Relaxed structures from a DFT study of N on O's site near the interface of SiO2 on the polar faces of Al0.25Ga0.75N

They can include metastable forms and reference structures, such as a clean host or a free molecule. Learned potentials proposed many of the starting structures, and made any amorphous part.

A periodic cell (Al20Ga59H6N76O72Si33, net moment 1 μB), relaxed in HSE06:
266
Lattice="11.4786 0 0 -0.4415 11.4701 0 0.8757 -0.6175 24.9292" pbc="T T T"
N 8.495 7.177 0.496
N 2.297 8.827 0.462
N 4.613 11.043 0.571
N 9.403 4.144 0.687
N 3.293 5.706 0.728
N 0.159 6.436 0.711
N 5.423 7.928 0.67
N 6.24 4.885 0.755
N 1.877 0.401 0.875
N 10.367 1.116 0.933
N 7.219 1.895 0.871
N 1.031 3.381 0.855
N 10.753 9.553 0.854
N 7.78 10.307 0.858
N 4.131 2.682 0.96
Ga 10.294 7.703 1.241
Ga 4.095 9.29 1.212
Ga 6.775 0.073 1.333
Ga 3.746 0.831 1.306
Ga 11.153 4.687 1.343
Ga 8.03 5.396 1.253
Ga 1.919 7.021 1.276
Ga 7.21 8.502 1.314
Al 1.05 10.055 1.29
Ga 9.008 2.379 1.405
Ga 2.786 3.96 1.429
Al 5.019 6.168 1.375
Al 9.482 10.841 1.444
Al 0.588 1.642 1.46
Ga 5.906 3.161 1.504
N 8.034 5.443 3.24
N 10.272 7.713 3.216
N 4.105 9.217 3.218
N 1.099 9.975 3.205
N 6.768 0.081 3.292
N 3.724 0.847 3.284
N 0.623 1.637 3.322
N 8.971 2.398 3.348
N 11.167 4.684 3.287
N 5.004 6.214 3.276
N 1.969 7.006 3.259
N 7.154 8.475 3.259
N 9.441 10.786 3.314
N 5.907 3.2 3.415
N 2.805 3.991 3.362
Ga 1.949 0.321 3.873
Ga 10.32 1.117 3.926
Ga 4.12 2.647 3.942
Ga 1.027 3.43 3.944
Ga 9.389 4.202 3.922
Al 6.318 4.97 3.917
Al 3.26 5.743 3.907
Ga 0.162 6.474 3.876
Ga 8.51 7.215 3.893
Al 5.419 7.982 3.866
Al 2.383 8.752 3.881
Ga 10.779 9.493 3.862
Ga 7.652 10.269 3.91
Ga 4.571 11.013 3.912
Ga 7.206 1.863 3.962
N 1.935 0.335 5.819
N 6.322 4.97 5.813
N 3.231 5.751 5.81
N 0.183 6.447 5.849
N 8.519 7.242 5.845
N 5.412 8.021 5.776
N 2.401 8.734 5.808
N 10.771 9.507 5.809
N 10.315 1.108 5.86
N 7.188 1.833 5.898
N 4.11 2.644 5.883
N 0.992 3.439 5.874
N 9.438 4.21 5.868
N 7.618 10.304 5.868
N 4.595 11.003 5.879
Ga 8.977 2.393 6.45
Ga 2.778 3.954 6.449
Al 11.18 4.691 6.448
Al 1.926 6.977 6.418
Al 4.14 9.249 6.444
Ga 1.053 10.027 6.447
Ga 9.426 10.776 6.44
Al 6.762 0.082 6.477
Ga 3.696 0.836 6.472
Ga 0.613 1.617 6.463
Ga 5.894 3.182 6.481
Ga 8.076 5.459 6.511
Ga 5.009 6.243 6.497
Ga 10.299 7.738 6.454
Ga 7.171 8.503 6.49
N 11.18 4.663 8.331
N 1.928 6.957 8.322
N 6.757 0.103 8.373
N 3.669 0.88 8.428
N 0.645 1.574 8.407
N 8.973 2.381 8.368
N 5.862 3.224 8.435
N 2.808 3.915 8.385
N 10.272 7.766 8.4
N 4.175 9.227 8.359
N 1.062 10.088 8.413
N 9.434 10.763 8.376
N 8.032 5.44 8.463
N 5.059 6.242 8.491
N 7.13 8.478 8.455
Al 4.114 2.673 8.932
Ga 0.114 6.459 8.929
Ga 2.38 8.758 8.908
Al 1.95 0.364 9.03
Ga 10.305 1.098 8.961
Ga 7.204 1.906 9.014
Ga 1.029 3.387 9.027
Ga 9.412 4.162 9.01
Ga 3.275 5.679 9.024
Ga 7.654 10.279 8.993
Ga 4.559 11.036 9.015
Al 6.317 4.947 9.13
Ga 8.509 7.236 9.097
Al 5.42 8.004 9.145
Ga 10.771 9.533 9.063
N 4.084 2.72 10.772
N 2.355 8.686 10.846
N 10.295 1.113 10.863
N 9.43 4.103 10.921
N 0.151 6.485 10.851
N 7.689 10.29 10.911
N 1.982 0.381 10.982
N 7.251 1.912 10.962
N 0.988 3.306 10.972
N 3.201 5.72 11.008
N 8.529 7.241 11.037
N 4.527 11.018 11.006
N 6.312 4.929 11.092
N 5.34 8.077 11.135
N 10.819 9.576 11.062
Al 1.872 6.949 11.162
Ga 6.79 0.112 11.511
Ga 3.789 0.989 11.462
Al 0.542 1.536 11.54
Al 9.019 2.366 11.538
Ga 11.194 4.67 11.512
Ga 1.165 10.045 11.543
Ga 9.427 10.831 11.529
Ga 5.819 3.079 11.575
Ga 2.744 3.887 11.642
Ga 8.159 5.405 11.657
Ga 10.327 7.734 11.726
Ga 7.214 8.541 11.677
Al 3.938 9.33 11.656
Ga 4.971 6.216 11.792
O 5.092 2.019 13.039
O 2.706 9.715 13.112
O 11.71 0.942 13.154
O 9.317 2.135 13.229
H 2.796 3.775 13.165
O 11.384 5.153 13.245
H 10.538 7.851 13.245
O 6.932 -0.071 13.28
O 8.7 5.267 13.372
O 7.524 8.923 13.444
O 4.982 6.066 13.62
O 9.079 11.045 13.714
Si 10.299 1.083 13.936
Si 7.496 10.415 14.029
Si 10.088 5.245 14.181
Si 5.221 2.294 14.648
O 3.295 7.707 14.678
Si 3.019 9.285 14.698
O 6.39 3.438 14.791
O 4.389 10.073 14.944
Si 4.155 6.361 14.969
O 3.748 2.724 15.162
O 10.175 4.004 15.207
O 3.011 5.231 15.228
O 10.102 6.55 15.176
O 10.64 1.462 15.467
O 5.636 1.037 15.56
O 6.929 10.487 15.553
O 1.17 3.233 15.67
Si 2.697 3.757 15.819
O 1.891 9.554 15.828
O 7.769 5.59 15.909
Si 5.389 10.94 15.866
Si 11.083 2.952 15.991
Si 7.138 4.078 16.084
O 5.067 6.559 16.335
Si 8.964 6.667 16.297
O 8.659 8.264 16.534
O 8.159 3.012 16.738
O 10.938 9.653 16.677
O 5.953 4.264 17.177
Si 0.989 9.401 17.182
O 2.959 3.821 17.39
Si 9.487 9.389 17.37
O 4.923 10.607 17.369
O 10.645 3.056 17.559
O 8.623 10.737 17.643
Si 5.606 5.762 17.676
O 9.482 6.182 17.753
O 1.107 7.953 17.949
Si 9.094 2.968 18.069
O 1.455 10.548 18.25
O 6.935 6.277 18.504
O 4.397 5.645 18.73
Si 3.136 4.625 18.755
Si 5.402 -0.442 18.928
O 8.909 1.592 18.868
Si 8.446 5.775 18.93
O 9.883 8.913 18.871
Si 8.496 0.047 18.969
O 1.84 5.559 19.012
O 8.606 4.164 19.062
O 6.927 -0.057 19.195
O 4.511 0.899 19.154
Si 1.403 7.084 19.312
Si 1.712 -0.372 19.777
O 3.401 3.437 19.801
O 4.479 9.731 19.797
O 2.113 1.18 19.976
Si 3.592 1.865 20.095
O 2.629 7.82 20.062
Si 9.968 9.845 20.201
O 11.226 10.845 20.209
O 8.927 6.48 20.297
O 11.591 6.919 20.302
O 8.693 10.811 20.28
Si 3.308 9.119 20.739
O 2.186 10.278 20.823
Si 10.189 7.136 21.07
O 10.021 8.724 21.343
O 4.317 1.928 21.532
O 5.795 -0.2 22.066
O 3.686 8.69 22.277
Si 5.235 1.185 22.61
O 10.098 6.495 22.59
N 6.194 8.575 22.872
O 5.369 4.238 23.223
O 1.596 7.294 23.24
O 11.475 4.284 23.287
O 10.227 1.902 23.387
O 6.413 1.969 23.401
O 8.792 4.074 23.384
O 2.76 4.685 23.358
O 7.408 6.18 23.436
Ga 6.014 10.318 23.441
O 1.543 0.845 23.511
O 8.185 -0.573 23.602
O 4.654 6.629 23.569
O 8.601 8.315 23.583
Si 2.721 8.368 23.573
O 10.317 10.309 23.639
O 4.125 0.639 23.741
Ga 7.024 3.738 23.731
Ga 1.202 5.562 23.686
Si 8.942 6.734 23.696
O 2.01 9.842 23.691
Si 10.22 3.446 23.799
Si 6.162 7.199 23.813
Ga 11.278 0.556 23.884
Si 4.204 5.079 23.857
Si 2.72 -0.074 24.047
Si 8.841 9.84 24.023
H 8.049 1.254 24.777
H 1.936 2.745 24.761
H 11.577 9.036 24.765
H 5.117 2.105 24.878

A periodic cell (Al20Ga59H6N76O72Si33, charge -1), relaxed in HSE06:
266
Lattice="11.4786 0 0 -0.4415 11.4701 0 0.8757 -0.6175 24.9292" pbc="T T T"
H 4.143 2.677 0.043
N 8.521 7.201 0.464
N 9.473 4.167 0.695
N 1.951 0.343 0.838
N 6.299 4.851 0.774
N 0.232 6.455 0.766
N 5.468 7.84 0.776
N 4.651 11.072 0.757
N 10.426 1.112 0.914
N 7.282 1.887 0.882
N 1.087 3.349 0.893
N 3.317 5.644 0.857
N 10.825 9.567 0.853
N 7.802 10.303 0.883
N 2.384 8.772 1.03
N 4.176 2.638 1.06
Ga 8.078 5.407 1.242
Ga 10.349 7.713 1.244
Ga 7.24 8.48 1.343
Ga 4.145 9.265 1.301
Ga 6.819 0.081 1.409
Ga 3.77 0.799 1.44
Al 0.662 1.593 1.444
Ga 9.076 2.392 1.392
Ga 11.223 4.696 1.357
Ga 1.982 7.013 1.423
Al 1.138 10.005 1.403
Al 9.524 10.834 1.428
Ga 5.955 3.139 1.54
Ga 2.828 3.91 1.546
Al 5.061 6.107 1.45
N 10.312 7.713 3.236
N 0.665 1.627 3.324
N 9.019 2.397 3.348
N 11.209 4.678 3.312
N 8.077 5.441 3.253
N 5.047 6.185 3.35
N 7.205 8.467 3.295
N 1.096 10.013 3.327
N 9.472 10.784 3.314
N 6.822 0.088 3.361
N 3.749 0.834 3.394
N 2.001 6.946 3.417
N 4.203 9.218 3.365
N 5.953 3.186 3.457
N 2.845 3.96 3.463
Ga 10.362 1.109 3.926
Ga 9.431 4.2 3.928
Ga 0.193 6.464 3.925
Ga 8.557 7.209 3.912
Al 5.473 7.966 3.924
Al 2.429 8.748 3.858
Ga 10.801 9.497 3.903
Ga 7.697 10.261 3.935
Ga 1.967 0.324 3.953
Ga 7.264 1.864 3.994
Ga 4.169 2.629 4.008
Ga 1.051 3.413 3.976
Al 6.369 4.957 3.952
Al 3.302 5.718 3.99
Ga 4.623 10.999 3.979
N 6.368 4.958 5.85
N 5.461 8.001 5.836
N 2.431 8.734 5.844
N 1.96 0.345 5.891
N 10.348 1.104 5.873
N 7.231 1.834 5.935
N 4.152 2.64 5.947
N 1.015 3.432 5.912
N 9.472 4.204 5.886
N 3.276 5.736 5.886
N 0.2 6.44 5.902
N 8.555 7.233 5.872
N 10.788 9.503 5.852
N 7.655 10.298 5.902
N 4.634 11.008 5.947
Al 1.956 6.979 6.429
Al 6.801 0.081 6.504
Ga 3.729 0.83 6.513
Ga 0.634 1.618 6.504
Ga 9.018 2.392 6.469
Ga 5.936 3.179 6.513
Ga 2.803 3.944 6.483
Al 11.207 4.687 6.478
Ga 8.116 5.453 6.533
Ga 5.053 6.23 6.534
Ga 10.327 7.735 6.485
Ga 7.211 8.496 6.518
Al 4.171 9.24 6.453
Ga 1.084 10.017 6.461
Ga 9.458 10.777 6.467
N 1.949 6.954 8.348
N 6.788 0.106 8.403
N 0.662 1.579 8.448
N 9.004 2.385 8.393
N 2.822 3.913 8.419
N 11.2 4.66 8.364
N 10.296 7.769 8.432
N 4.205 9.224 8.379
N 1.083 10.089 8.435
N 9.463 10.77 8.407
N 3.689 0.879 8.47
N 5.889 3.228 8.47
N 8.059 5.439 8.491
N 5.088 6.24 8.527
N 7.162 8.477 8.486
Al 4.134 2.676 8.943
Ga 0.136 6.458 8.944
Ga 2.404 8.76 8.903
Ga 10.327 1.102 8.991
Ga 7.233 1.91 9.026
Ga 9.436 4.163 9.036
Ga 3.3 5.679 9.033
Ga 7.684 10.278 9.006
Ga 4.584 11.032 9.017
Al 1.964 0.361 9.052
Ga 1.048 3.389 9.06
Ga 8.538 7.235 9.117
Ga 10.801 9.535 9.084
Al 6.342 4.952 9.155
Al 5.446 8.004 9.156
N 4.092 2.731 10.779
N 2.377 8.688 10.836
N 10.309 1.122 10.896
N 9.444 4.111 10.949
N 0.169 6.488 10.872
N 7.711 10.294 10.923
N 1.987 0.385 11.005
N 7.268 1.921 10.973
N 0.999 3.316 11.009
N 3.219 5.725 11.02
N 4.538 11.024 11.014
N 6.32 4.944 11.12
Al 1.893 6.957 11.141
N 8.553 7.242 11.056
N 10.842 9.581 11.087
N 5.359 8.084 11.151
Ga 3.792 0.994 11.441
Ga 6.803 0.118 11.494
Ga 11.207 4.683 11.543
Ga 9.449 10.832 11.536
Al 0.556 1.544 11.57
Al 9.029 2.374 11.557
Ga 5.832 3.091 11.567
Al 3.951 9.333 11.633
Ga 1.192 10.04 11.578
Ga 2.762 3.899 11.654
Ga 8.167 5.412 11.67
Ga 10.35 7.74 11.743
Ga 7.235 8.541 11.673
Ga 4.973 6.23 11.814
O 5.101 2.062 13.023
O 2.618 9.725 13.078
O 11.716 0.982 13.195
H 2.817 3.816 13.179
O 6.933 -0.08 13.26
O 9.306 2.153 13.252
O 11.351 5.189 13.276
H 10.557 7.863 13.261
O 8.662 5.274 13.397
O 7.566 8.918 13.435
O 4.912 6.14 13.652
O 9.085 11.063 13.726
Si 10.293 1.107 13.957
Si 7.512 10.413 14
Si 10.05 5.283 14.203
Si 5.2 2.365 14.616
O 3.219 7.766 14.738
Si 2.929 9.34 14.671
O 6.336 3.533 14.78
O 4.303 10.157 14.837
Si 4.08 6.411 15.002
O 3.715 2.75 15.133
O 10.144 4.054 15.24
O 10.03 6.603 15.182
O 2.955 5.259 15.26
O 5.674 1.103 15.477
O 10.603 1.498 15.493
O 6.889 10.471 15.498
O 1.131 3.257 15.687
O 1.754 9.646 15.743
Si 5.363 10.995 15.727
Si 2.665 3.767 15.821
O 7.677 5.668 15.9
Si 11.043 2.99 16.014
Si 7.071 4.153 16.086
Si 8.873 6.738 16.283
O 4.971 6.601 16.382
O 8.538 8.326 16.507
O 10.744 9.81 16.531
O 8.107 3.097 16.737
Si 0.773 9.45 17.042
O 5.884 4.304 17.181
O 4.881 10.709 17.217
Si 9.341 9.499 17.303
O 2.959 3.767 17.389
O 10.593 3.105 17.578
O 0.728 7.917 17.643
O 8.449 10.822 17.602
Si 5.494 5.78 17.713
O 9.374 6.252 17.742
Si 9.035 3.036 18.074
O 1.249 10.525 18.179
O 6.821 6.308 18.535
Si 5.273 -0.234 18.727
Si 2.995 4.624 18.737
O 1.66 5.554 18.802
O 4.28 5.619 18.759
O 9.803 9.042 18.79
Si 8.354 0.133 18.939
O 4.412 1.133 18.87
O 8.841 1.659 18.866
Si 8.35 5.838 18.926
Si 1.19 7.098 18.997
O 6.779 0.112 19.138
O 8.546 4.231 19.068
O 2.517 7.918 19.372
O 4.24 9.975 19.527
Si 1.567 -0.392 19.722
O 3.172 3.472 19.853
O 2.133 1.094 19.989
Si 3.553 1.903 20.029
O 11.494 -0.455 20.14
Si 9.848 9.948 20.143
O 11.512 7.011 20.166
O 8.517 10.839 20.233
O 8.842 6.577 20.265
Si 3.14 9.084 20.287
O 1.92 10.069 20.691
Si 10.131 7.224 21.005
O 4.473 1.874 21.35
O 9.969 8.815 21.266
O 3.733 8.335 21.539
O 5.678 -0.331 22.162
Si 5.332 1.184 22.542
O 10.04 6.604 22.524
O 6.705 1.86 23.113
Si 3.463 8.341 23.138
O 10.503 2.033 23.344
O 11.49 4.56 23.341
O 1.631 0.492 23.404
O 8.843 4.106 23.417
O 7.344 6.282 23.391
O 2.237 7.283 23.368
O 2.746 4.441 23.524
O 4.794 6.183 23.47
O 2.833 9.823 23.518
O 5.273 3.724 23.583
O 8.5 8.355 23.564
N 5.168 8.53 23.627
Ga 5.802 10.267 23.643
O 10.197 10.386 23.608
O 7.555 10.785 23.637
O 4.179 0.907 23.739
Ga 7.092 3.585 23.742
Si 8.897 6.786 23.666
Si 10.333 3.559 23.801
Ga 1.418 5.669 23.758
Ga 11.373 0.555 23.866
Si 2.96 -0.148 23.994
Si 4.206 4.798 24.016
Si 6.016 7.127 23.951
Si 8.762 9.86 24.044
H 8.068 1.211 24.791
H 2.063 2.802 24.804
H 11.712 9.026 24.761

A periodic cell (Al20Ga59H6N76O72Si33, charge +3), relaxed in HSE06:
266
Lattice="11.4786 0 0 -0.4415 11.4701 0 0.8757 -0.6175 24.9292" pbc="T T T"
N 8.489 7.077 0.422
N 2.316 8.837 0.437
N 4.61 11.031 0.579
N 9.441 4.124 0.71
N 6.267 4.845 0.732
N 3.316 5.717 0.676
N 0.192 6.429 0.688
N 5.446 7.896 0.656
N 7.766 10.261 0.709
N 1.876 0.403 0.843
N 1.043 3.371 0.834
N 10.746 9.527 0.791
N 10.358 1.086 0.864
N 7.232 1.884 0.904
N 4.141 2.669 0.945
Ga 10.313 7.675 1.214
Ga 4.081 9.272 1.24
Ga 3.717 0.832 1.337
Ga 8.052 5.341 1.349
Ga 1.936 7.027 1.278
Ga 7.258 8.443 1.263
Al 1.044 10.052 1.269
Ga 6.784 0.058 1.371
Al 0.581 1.628 1.442
Ga 9.029 2.346 1.432
Ga 2.795 3.956 1.414
Ga 11.201 4.69 1.367
Al 5.024 6.122 1.389
Al 9.48 10.806 1.391
Ga 5.905 3.125 1.536
N 1.984 6.993 3.243
N 10.277 7.69 3.182
N 7.178 8.45 3.201
N 4.119 9.198 3.203
N 1.102 9.96 3.177
N 6.782 0.051 3.29
N 3.73 0.827 3.283
N 0.621 1.618 3.299
N 2.816 3.979 3.34
N 11.183 4.672 3.289
N 8.043 5.412 3.271
N 5.021 6.188 3.264
N 9.435 10.762 3.257
N 8.988 2.375 3.352
N 5.914 3.18 3.424
Ga 10.782 9.476 3.848
Ga 1.945 0.303 3.879
Ga 10.331 1.083 3.933
Ga 1.04 3.407 3.948
Al 3.266 5.726 3.916
Ga 0.174 6.464 3.885
Ga 8.529 7.201 3.901
Al 5.44 7.963 3.86
Al 2.386 8.74 3.883
Ga 7.669 10.238 3.915
Ga 4.577 10.995 3.931
Ga 7.221 1.843 3.98
Ga 4.12 2.632 3.96
Ga 9.417 4.172 3.952
Al 6.322 4.944 3.953
N 1.942 0.318 5.814
N 6.331 4.951 5.827
N 3.241 5.736 5.806
N 0.193 6.435 5.845
N 8.532 7.226 5.84
N 5.427 8.006 5.761
N 2.411 8.722 5.798
N 10.779 9.491 5.79
N 10.326 1.082 5.857
N 7.199 1.813 5.901
N 4.117 2.627 5.884
N 1.003 3.42 5.87
N 9.452 4.189 5.879
N 7.632 10.282 5.859
N 4.605 10.987 5.877
Al 1.939 6.966 6.424
Al 6.773 0.061 6.489
Ga 3.701 0.818 6.486
Ga 0.623 1.599 6.478
Ga 8.99 2.368 6.466
Ga 5.901 3.16 6.498
Ga 2.787 3.939 6.463
Al 11.197 4.676 6.458
Ga 8.088 5.441 6.522
Ga 5.017 6.23 6.51
Ga 10.312 7.728 6.462
Ga 7.181 8.485 6.501
Al 4.151 9.233 6.452
Ga 1.06 10.011 6.457
Ga 9.44 10.753 6.455
N 11.193 4.653 8.339
N 1.939 6.949 8.322
N 6.77 0.085 8.379
N 3.678 0.866 8.431
N 0.655 1.559 8.415
N 8.985 2.363 8.378
N 5.871 3.206 8.441
N 2.816 3.903 8.392
N 10.285 7.759 8.408
N 4.186 9.214 8.36
N 1.071 10.076 8.418
N 9.449 10.745 8.386
N 8.043 5.426 8.467
N 5.067 6.231 8.492
N 7.143 8.464 8.459
Al 4.122 2.656 8.944
Ga 0.133 6.449 8.931
Ga 2.391 8.748 8.927
Ga 10.318 1.08 8.982
Ga 7.213 1.889 9.029
Ga 1.04 3.371 9.037
Ga 9.424 4.146 9.016
Ga 3.283 5.67 9.033
Ga 7.669 10.266 9.013
Ga 4.567 11.024 9.031
Al 1.963 0.351 9.057
Al 6.322 4.931 9.135
Ga 8.52 7.22 9.097
Ga 10.791 9.524 9.089
Al 5.428 7.993 9.155
N 4.085 2.714 10.78
N 10.303 1.099 10.879
N 9.439 4.092 10.926
N 0.159 6.488 10.857
N 2.367 8.68 10.86
N 7.705 10.278 10.924
N 1.996 0.38 11.002
N 7.255 1.902 10.973
N 0.984 3.301 10.985
N 3.206 5.711 11.013
N 8.533 7.229 11.044
N 4.534 11.014 11.015
N 6.313 4.915 11.091
N 5.351 8.07 11.14
N 10.84 9.573 11.111
Al 1.885 6.948 11.187
Ga 6.794 0.099 11.521
Ga 3.805 0.99 11.515
Ga 11.197 4.667 11.524
Al 0.551 1.523 11.564
Al 9.02 2.353 11.557
Ga 5.819 3.068 11.59
Ga 2.754 3.882 11.634
Ga 1.202 10.05 11.62
Ga 9.431 10.824 11.587
Ga 8.142 5.389 11.662
Ga 10.329 7.719 11.691
Ga 7.214 8.537 11.696
Al 3.948 9.328 11.662
Ga 4.977 6.212 11.801
O 5.06 1.998 13.043
O 2.65 9.759 13.112
O 11.714 0.925 13.173
O 9.33 2.139 13.24
H 2.764 3.77 13.168
O 11.351 5.2 13.242
O 6.936 -0.084 13.285
H 10.452 7.84 13.257
O 8.672 5.229 13.372
O 7.55 8.915 13.453
O 4.993 6.064 13.618
O 9.084 11.044 13.716
Si 10.305 1.086 13.958
Si 7.5 10.408 14.043
Si 10.059 5.248 14.19
O 3.273 7.716 14.595
Si 5.194 2.292 14.658
Si 2.996 9.293 14.693
O 6.364 3.437 14.781
Si 4.133 6.376 14.945
O 4.38 10.068 14.905
O 10.053 6.586 15.144
O 3.728 2.74 15.175
O 10.165 4.027 15.223
O 2.986 5.245 15.179
O 10.629 1.474 15.485
O 5.61 1.03 15.559
O 6.92 10.483 15.559
O 1.15 3.245 15.657
Si 2.671 3.786 15.808
Si 5.373 10.931 15.844
O 7.737 5.618 15.892
O 1.901 9.542 15.857
Si 11.072 2.966 16.005
Si 7.102 4.102 16.071
O 5.02 6.595 16.322
Si 8.924 6.698 16.288
O 8.645 8.296 16.534
O 8.132 3.05 16.732
O 10.944 9.648 16.697
O 5.913 4.299 17.157
Si 0.993 9.401 17.207
O 4.902 10.575 17.342
O 2.9 3.905 17.38
Si 9.485 9.407 17.376
O 10.623 3.079 17.568
O 8.633 10.764 17.645
Si 5.569 5.797 17.659
O 9.45 6.21 17.743
O 1.119 7.962 17.99
Si 9.067 2.998 18.061
O 1.449 10.545 18.284
O 6.904 6.306 18.493
O 4.369 5.691 18.728
Si 3.112 4.667 18.758
Si 5.391 -0.447 18.886
O 8.867 1.627 18.865
Si 8.41 5.794 18.911
O 9.864 8.935 18.89
Si 8.48 0.079 18.951
O 4.484 0.884 19.109
O 8.577 4.188 19.064
O 1.823 5.583 19.109
O 6.911 -0.057 19.178
Si 1.393 7.115 19.364
Si 1.712 -0.362 19.8
O 3.408 3.448 19.765
O 4.497 9.736 19.798
O 2.091 1.2 19.971
Si 3.575 1.875 20.027
O 2.605 7.854 20.151
Si 9.941 9.879 20.208
O 8.886 6.478 20.306
O 11.557 6.993 20.342
O 11.242 10.817 20.281
O 8.686 10.871 20.282
Si 3.326 9.161 20.753
O 2.229 10.339 20.86
Si 10.129 7.184 21.052
O 9.89 8.754 21.365
O 4.332 1.931 21.464
O 5.783 -0.24 22.083
O 3.777 8.762 22.312
Si 5.212 1.187 22.541
O 10.058 6.586 22.608
O 5.401 4.289 23.172
O 1.632 7.337 23.209
N 6.703 8.685 23.248
O 8.016 8.662 23.216
O 6.42 1.961 23.334
O 11.496 4.366 23.295
O 2.798 4.736 23.285
O 7.431 6.188 23.334
O 10.204 1.968 23.361
O 1.535 0.874 23.481
O 8.909 4.301 23.48
O 4.727 6.682 23.484
O 10.222 10.359 23.479
O 8.113 -0.289 23.645
Si 2.741 8.419 23.552
Ga 5.959 10.496 23.579
O 4.122 0.67 23.706
Ga 1.266 5.618 23.67
Si 9.019 6.002 23.658
O 1.994 9.87 23.663
Ga 11.273 0.583 23.822
Ga 6.953 3.668 23.784
Si 4.226 5.12 23.812
Si 10.34 3.461 23.866
Si 6.218 7.104 23.861
Si 8.743 10.069 23.932
Si 2.714 -0.049 24.015
H 1.945 2.739 24.74
H 11.594 8.98 24.699
H 8.071 1.218 24.811
H 5.096 2.06 24.862
